Task: estimate the r²SCAN on r²SCAN+rVV10 geometries result for a surface O atom (bonded to Si, and to Sn of the adsorbate; accepting an H bond from O; 0.4 Å below the adsorbate-free surface's top heavy atom) beside the adsorbed product of the step O-H* + Sn(NMe2)4 → O-Sn(NMe2)3* + HNMe2 on amorphous SiO2 with 4.1 OH per nm² (coverage 0.69 per nm²) (remark: one small patch, and a learned potential made the glass; the surface is metastable, as it has a lower form; the product may have lower forms).
Answer: ground-state q_Bader(O) -1.48 e and Bader charge on O in the core-hole state, including the charge of the hole -0.86 e